| formula | space group | system | method | diffusion barrier [eV] |
|---|---|---|---|---|
| monoclinic Sr2FeTaO6 | P2_1/c, no. 14 | migration of the strontium vacancy, ion charge: 2, path: the easiest | r2SCAN+U on a learned potential's paths | 3.44 |